{"formula": "two-HF pathway for Si–N cleavage of the silicon nitride model cluster Si(NH₂)₃-N(SiH₃)₂ in water", "case": "3 further explicit waters, etchant at 1 mol/L, its parts already together, associative path", "xc": "ωB97M-V/C-PCM//B3LYP-D4", "remark": "this method missed its lab check", "Gibbs free energy of association of the separated reactants into the reactant complex at 25 °C [kJ mol⁻¹]": -0.3, "Gibbs free energy of the first transition state (Si-F bond formation) relative to the separated reactants at 25 °C [kJ mol⁻¹]": 5.3, "Gibbs free energy of the first intermediate (adduct) relative to the separated reactants at 25 °C [kJ mol⁻¹]": -27.2, "G(TS2, 2 H transfers) − G(separated reactants) at 25 °C [kJ mol⁻¹]": -19.2, "relative free energy at 25 °C of the adduct formed as the second intermediate, with the sum of the isolated reactants set to zero [kJ mol⁻¹]": -47.2, "Gibbs free energy of TS3 (Si-F bond formation) relative to the separated reactants at 25 °C [kJ mol⁻¹]": -37.5}
{"formula": "breaking of the Si-N bond in a cluster model of SiCN, Si(CH₂SiH₃)(OH)₂-NHSiH₃, on reaction with F⁻ in the aqueous phase", "case": "3 further explicit waters, etchant at 1 mol/L, associative path", "xc": "r2SCAN-D4/SMD//B3LYP-D4", "remark": "this method missed its lab check", "Gibbs free energy of association of the separated reactants into the reactant complex at 25 °C [kJ mol⁻¹]": 9.9, "Gibbs free energy of the first transition state (Si-F bond formation) relative to the separated reactants at 25 °C [kJ mol⁻¹]": 45.5, "Gibbs free energy of the first intermediate (adduct) relative to the separated reactants at 25 °C [kJ mol⁻¹]": 36.8, "TS2 free energy referenced to the free reactants (H-transfer step, T = 25 °C) [kJ mol⁻¹]": 64.0, "relative free energy at 25 °C of the adduct formed as the second intermediate, with the sum of the isolated reactants set to zero [kJ mol⁻¹]": 55.3, "G_rel of the product complex (25 °C, reference: infinitely separated reactants) [kJ mol⁻¹]": -6.5}